Si(110), with one H on each top Si atom, then modified (H replaced by F: 2.4 per nm²), recoil ejection of F from the surface, kick along the outward normal to the F atom, which has 1 F-Si bond to the surface and is outermost, 1.25 nm² cell at 0 K
functional: r2SCAN molecular dynamics
remark: not checked against measurements
outward kinetic energy left to the F once it has escaped (estimated after a recoil of 7.028 eV): 0.14 eV
outward kinetic energy left to the F once it has escaped (estimated after a recoil of 8.417 eV): 1.88 eV